Computed values

1. Q³ α-cristobalite SiO$_{2}$(101) surface (4.9 SiOH nm⁻²), band of the torsion of OH bonded to Hf (one mode per cell) at the reacting site before the step Hf-O-H* + Ti(OMe)4 → Hf-O-Ti(OMe)3* + MeOH (earlier: HfCl4 binds at O-H and loses Cl as HCl, then H2O replaces the grafted group's Cl with OH, releasing HCl (three times)), simulation cell of 1.6 nm²: rev-vdW-DF2 (remark: not checked against measurements; less sure, as it couples to atoms that were held) out-of-plane IR intensity per cell 18 km/mol
2. (0001)-oriented β-Si$_{3}$N$_{4}$ with 6.0 NH$_{2}$ and 6.0 NH surface species per nm², band of the scissor of NH2 bonded to Si (mixed with the scissor of NH2 bonded to Hf and Si; one mode per cell) at the reacting site after the step N-H* + N-HfCl3* → (N)2HfCl2* + HCl (earlier: HfCl4 binds at N-H and loses Cl as HCl), simulation cell of 1.5 nm²: DFT (PBEsol) (remark: not checked against measurements; another conformer than in r2SCAN+rVV10; the product may have lower forms; rough, from few k-points) infrared intensity per cell, sum of the two in-plane polarizations 40 km/mol